Simulation summary

Compound, Symmetry, Case, Method, Remark, Result
FeCoAl2, P4/mmm, "Pt substituting for Co, 1 in 8", r²SCAN, doubtful: it includes the strain energy of another functional's geometry, substitution energy -1.15 eV
NaYP2S6, "P-1, triclinic", "neutral Vac_S (site 1 of 6), 40-atom host supercell, chemical potentials taken from the elemental phases", r2SCAN+rVV10, doubtful: it includes the strain energy of another functional's geometry, formation energy 1.80 eV